First-principles data

transition-state theory on r2SCAN+rVV10 (no better than guessing on published processes) run on bare W(110) versus amorphous SiO2 with 4.1 OH per nm², initial uptake of (tert-butylimido)tris(dimethylamido)tantalum after the inhibitor aniline (100 Pa; a layer with a one-molecule gap in each cell wherever it stays), precursor at 10 Pa (remark: this method missed its lab check on sticking probabilities; first steps on ideal surfaces, not a film's selectivity; one patch of a glass that a learned potential made; the limits are for a further step that takes 1 s or no time; the slab has a lower form; this approach missed its lab check on selectivity; uptake on W(110) may be too high) finished: minimum log10 ratio of the uptake rate on W(110) to that on SiO₂ at 350 °C = -3.6, upper limit of the log10 uptake-rate ratio W(110)/SiO₂ at 350 °C = 0.1